SrY₂O₂ (I4/mmm) by r²SCAN+rVV10 => difference in reflectivity between polarization directions at a wavelength of 1550 nm 42 points